| formula | symmetry | method | near-Fermi-level density of states (DOS, window half-width ≈ 0.2 eV) [states/eV per atom] |
|---|---|---|---|
| Ru2RhAl3 | P4/mmm | BEEF-vdW | 0.630 |